When LaAlSeS (space group Pm) is calculated with TPSS (remark: doubtful: the cell and its end members may not have kept one structure), the ΔE_mix vs. P21/m LaAlSe2 and P21/m LaAlS2 is 16.21 meV/atom.